layered hexagonal aluminium nitride (101̄0) (P6₃/mmc), slab thickness = 8.6 Å by MS2 (remark: doubtful: it includes the strain energy of another functional's geometry) => surface energy 2.0 J/m²
tungstia (P4̄2₁m) by WC => calculated widest gap near the Fermi level 1.001 eV, calculated gap between filled and empty levels 1.001 eV [experiment: WO3 (phase not stated): band gap = 2.7 eV (indirect, approximate)]
galena (PbS) (Fm-3m), neutral S-on-Pb antisite, 32-atom cell by DFT-PBE => mean outward shift of the defect site's first shell of neighbours 0.030 Å, largest shift of a host atom 0.302 Å
Mg2PCl (P-6m2) by MACE-MPA-0 (machine-learned potential) => bulk modulus 53 GPa
MoPt₂Si₃ (Pmc2₁), Al_{Si} (next to 1 Mo, 5 Pt and 2 Si), 1 in every 12 substituted by DFT-PBEsol => lattice constant a 3.487 Å, lattice constant b 9.177 Å, lattice constant c 5.473 Å, mean distance from the doped site to its 8 nearest neighbours 2.617 Å, change in volume per atom 0.440 %
ordered Sn₀.₅Si₀.₅O₂ (Cmmm) by DFT-r2SCAN => lattice constant a 6.254 Å, lattice constant b 6.426 Å, lattice constant c 2.950 Å
GaAsP2Se6 (R3), sheet, 2 layers by rVV10 => ionization potential 5.2 eV
Heusler LiAg2In (Fm-3m) by DFT-r2SCAN (remark: doubtful) => density of states within about 0.4 eV of the Fermi level 0.287 states/eV per atom
L12 AgPd₃ by DFT-PBEsol (remark: doubtful) => energy of mixing from Ag and Pd in the Fm-3m structure -12.89 meV/atom
bcc elemental iron (0 0 1), slab thickness = 9.8 Å by DFT-PBE (remark: doubtful: it includes the strain energy of another functional's geometry) => surface energy 2.8 J/m² [experiment: Fe (Im-3m): mean surface energy = 2.1 J/m² (generally measured just below the melting point)]
Pt₂NiAgAl₄ (Amm2) by DFT-PBE => density of states within about 0.4 eV of the Fermi level 0.296 states/eV per atom
2H-CuAlO2 (P63/mmc), (11-20) surface, 4.3 Å film by DFT-PBEsol => mean distance to the nearest neighbour 1.799 Å, distance between the film's outermost nuclei 2.922 Å, shortest distance between two atoms 1.759 Å
ordered SrHf₀.₅Zr₀.₅O₃ (C2/m), neutral Liᵢ, 30 atoms per supercell, pure elements as reference by DFT-PBEsol => defect formation energy 2.2 eV
CoRu₃Si₈ (Pm3̄m) by DFT-PBEsol => volume 14 Å³ per atom
B20 manganese silicide (0 0 1) (P2₁3), slab thickness = 4.5 Å by DFT (LDA) (remark: doubtful: it includes the strain energy of another functional's geometry) => surface energy 2.8 J/m²
Y2CdP2Br2 (R3m), Se substituting for Br (3-fold site), 12.5% Se by DFT-r2SCAN => lattice constant a 8.207 Å, lattice constant c 20.93 Å, mean distance from the doped site to its 3 nearest neighbours 2.861 Å, change in volume per atom -1.251 %
L10 PdHg (1 1 0), slab thickness = 6.3 Å by DFT (LDA) => mean distance to the nearest neighbour 2.751 Å, distance between the film's outermost nuclei 4.524 Å, shortest distance between two atoms 2.683 Å
ordered Cd₀.₅Zn₀.₅Cl₂ (C2/m) by PET-OMAD-S+D3(BJ) (machine-learned potential) => lowest optical phonon at the zone centre (negative if imaginary) 58.22 cm⁻¹
ordered K₂Na₂OI₁.₅Cl₀.₅ (Amm2) by MACE-MPA-0 (machine-learned potential) => energy of formation -1.4 eV per atom
ordered Ga₀.₅Al₀.₅N (112̄0) (P3m1), slab thickness = 6.3 Å by HSE06@PBE => ionization potential 6.7 eV
In₂AlSb₂As (112̄0) (P3m1), slab thickness = 8.9 Å by PBE+D3 => ionization potential 4.8 eV
HfSSe (P3m1) by PBE+D3(BJ) => mean electron mass 0.50 electron masses
aluminum(III) oxide (112̄0) (R3̄), slab thickness = 4.8 Å by DFT-PBEsol => ionization potential 7.1 eV
YScAl₂N₄ (R3̄m) by DFT-PBE (remark: doubtful: it includes the strain energy of another functional's geometry) => energy of formation -1.4 eV per atom
CoNiSi₄ (112̄0) (R3̄m), slab thickness = 5.7 Å by DFT-PBE => surface energy 1.6 J/m²
In₂NAs (112̄0) (P3m1), slab thickness = 5.8 Å by DFT-PBEsol => mean distance to the nearest neighbour 2.241 Å, distance between the film's outermost nuclei 4.850 Å, shortest distance between two atoms 2.075 Å
Ni₃Cu₃Al₂ (112̄0) (R3̄m), slab thickness = 8.1 Å by DFT-PBE => mean distance to the nearest neighbour 2.442 Å, distance between the film's outermost nuclei 6.241 Å, shortest distance between two atoms 2.380 Å
AuInSeTe (112̄0) (R3m), slab thickness = 9.1 Å by PBEsol+D3(BJ) (remark: doubtful: it includes the strain energy of another functional's geometry) => surface energy 0.4 J/m²
rock-salt PbSe (Fm-3m), (110) surface, 10.8 Å film by revPBE => electron affinity 4.0 eV [experiment: PbSe (Fm-3m): electron affinity = 4.2 eV]
SnSb₂S₂Te₂ (101̄1) (R3̄m), slab thickness = 3.5 Å by DFT-PBEsol => surface energy 0.4 J/m²
Y2AlSi2 (Immm), (100) surface, 4.1 Å film by DFT-PBE (remark: doubtful) => density of states within about 0.2 eV of the Fermi level 0.475 states/eV per atom
tellurium (0001) (P3₁21), slab thickness = 10.0 Å by DFT-PBE => work function 4.5 eV [experiment: Te (A8, P3121): work function = 4.76 eV (photoelectric)]